Simulation summary

At the PET-OMAD-S (machine-learned potential) level, the Sn$_{Al}$ defect in AlNi (space group R$\bar{3}$m, #166) (1/16 substitution) shows an energy of substitution of 1.13 eV.